{"formula": "monoclinic I2MoO2", "sg": "C2/c", "case": "4 GPa", "xc": "PBEsol+DMFT", "largest lasting moment of a d shell in the paramagnet [μB]": 0.035, "largest instantaneous moment of a d shell [μB]": 1.637, "mass enhancement of the quasiparticles": 1.030}
{"formula": "cubic Al2RuTi", "sg": "F-43m", "case": "biaxial ε∥ = -1.2%, (001) plane", "xc": "PBEsol+DMFT", "largest lasting moment of a d shell in the paramagnet [μB]": 0.032, "largest instantaneous moment of a d shell [μB]": 1.613}
{"formula": "tetragonal Mn3Nb2Ti", "sg": "P4/mmm", "case": "-0.5% uniaxial deformation along [100]", "xc": "PBEsol+DMFT", "largest lasting moment of a d shell in the paramagnet [μB]": 0.224, "largest instantaneous moment of a d shell [μB]": 1.882, "mass enhancement of the quasiparticles": 1.348}
{"formula": "fct CoPt", "case": "-2% uniaxial deformation along [001]", "xc": "PBEsol+DMFT", "largest lasting moment of a d shell in the paramagnet [μB]": 1.354, "largest instantaneous moment of a d shell [μB]": 1.828, "mass enhancement of the quasiparticles": 3.111}